Simulation summary

- indium manganese gallium chloride (InMnGaCl6) in P312: MS2 net magnetization 0.6 μ_B/atom
- L12 Pt3Cr in Pm-3m, -1.5% biaxial strain in the (110) plane: WC net magnetization 0.7 μ_B/atom; vs measured: unstrained Pt3Cr (Cu3Au type, Pm-3m): saturation moment per atom = 0.545 μB (0 K, ordered state)
- Ag2Sb2MnSe6 in C2, C2 order with 44% unlike pairs: HSE06 net magnetization 0.4 μ_B/atom
- full-Heusler Co2CrGe, -1.5% biaxial strain in the (110) plane: PBEsol+SOC net magnetization 1.0 μ_B/atom